At the rev-vdW-DF2 level, Ge2TaAsTe5 (P3m1) shows an enthalpy of formation of -0.03 eV per atom.
At the LDA level, Si$_{4}$Ge$_{3}$C (P-43m, cubic) shows a density of states at the Fermi level of 0.041 states/eV per atom.
According to GGA-PBE, PtNiSi2 (Pmn21) has an average DOS within approximately ±0.2 eV of the Fermi level of 0.265 states/eV per atom.
At the GGA-PBE level, AuLaSi (I4$_{1}$md, tetragonal) shows a volume of 23.5 Å³ per atom.